Calculated properties

Crystal & Symmetry & Method & Energy of formation [eV per atom] \\
\hline
InK$_{4}$I$_{4}$Br & Cm & DFT-PBEsol & -1.45 \\
K4BeBi2 & R-3m & DFT-PBEsol & -0.25 \\